DFT results

According to r²SCAN+D4, wurtzite MgO(11-20) in P6_3mc (16.5 Å film) has a surface energy γ of 1.6 J m-2. Experimentally, MgO (Fm-3m) has a mean surface energy of 1.04 J/m² (total surface energy, extrapolated to 0 K, heat of solution).
According to DFT (PBE), β-NaFeO2-type MgN2Si(010) (16.2 Å film) has a surface energy γ of 1.9 J m-2.
At the PET-OMat-S (machine-learned potential) level, the (11-20) surface of Ba2N in R-3m (3.9 Å film) shows a surface energy γ of 0.1 J m-2.
At the SevenNet-0 (machine-learned potential) level, the (010) surface of PtNiGe2 in P21/m (5.4 Å film) shows a surface energy γ of 1.0 J m-2.
According to DFT (PBE), the (11-20) surface of AlB2-type YB2 in P6/mmm (11.5 Å film) (remark: doubtful: it includes the strain energy of another functional's geometry) has a surface energy γ of 2.0 J m-2.
At the DFT (PBE) level, Cu3Ni2(001) in Immm (6.3 Å film) shows a surface energy γ of 2.3 J m-2.
According to SevenNet-l3i5+D3(BJ) (machine-learned potential), the (11-20) surface of Ba2PCl in R-3m (9.2 Å film) has a surface energy γ of 0.6 J m-2.
According to DFT (PBE), the (100) surface of GaAl2PAs2 in I-4m2 (6.0 Å film) has a surface energy γ of 0.8 J m-2.
According to PET-MAD-S 1.6 (machine-learned potential), the (11-20) surface of PbSnSeTe in R3m (4.4 Å film) has a surface energy γ of 0.2 J m-2.
At the DFT (PBEsol) level, CGe4Si5(11-20) in R3m (3.8 Å film) shows a surface energy γ of 0.8 J m-2.
At the DFT (PBEsol) level, AgBr2Cu(11-20) in R3m (6.1 Å film) shows a surface energy γ of 0.0 J m-2.
At the DFT (r2SCAN) level, Cr2Si6W(001) in C222 (19.2 Å film) (remark: doubtful: it includes the strain energy of another functional's geometry) shows a surface energy γ of 2.0 J m-2.
According to vdW-DF, AsO6PbSb(11-20) in P312 (7.8 Å film) (remark: doubtful: it includes the strain energy of another functional's geometry) has a surface energy γ of 0.9 J m-2.
According to DFT (PBEsol), the (11-20) surface of hexagonal Ag2O in P-3m1 (4.6 Å film) has a surface energy γ of 1.1 J m-2.
At the EAM (force field) level, CoCu2(001) in I4/mmm (5.5 Å film) shows a surface energy γ of 1.5 J m-2.
According to PBEsol+D3(BJ), SeZn(110) (12.0 Å film) has a surface energy γ of 0.7 J m-2. As measured, the (110) surface of SeZn (F-43m) has a surface energy of 0.6 J/m² ((110) face, fracture energy, fracture experiments).
At the DFT (r2SCAN) level, the (11-20) surface of Sc3AlN4 in R-3m (7.8 Å film) shows a surface energy γ of 2.9 J m-2.
According to PET-OMat-S (machine-learned potential), FePt(11-20) in R-3m (6.7 Å film) has a surface energy γ of 2.1 J m-2.
According to DFT (r2SCAN), marcasite CrSb2(010) (6.9 Å film) (remark: not the ground state; doubtful: it includes the strain energy of another functional's geometry) has a surface energy γ of 0.7 J m-2.
At the EAM (force field) level, Ag(001) (6.1 Å film) shows a surface energy γ of 0.7 J m-2. As measured, Ag (Fm-3m) has a mean surface energy of 1.14 J/m².
At the PET-OMAD-S+D3(BJ) (machine-learned potential) level, β-N4Sn3(0001) in P6_3/m (8.7 Å film) shows a surface energy γ of 1.9 J m-2.
According to DFT (PBEsol), the (100) surface of Fe2CoNi in Pmma (7.0 Å film) has a surface energy γ of 2.8 J m-2.
According to DFT (PBEsol), ordered Mg0.5Zn0.5O(11-20) in P3m1 (4.9 Å film) has a surface energy γ of 1.3 J m-2.
At the PET-OMAD-S (machine-learned potential) level, the (110) surface of TiVC2 in P4/mmm (8.4 Å film) shows a surface energy γ of 1.6 J m-2.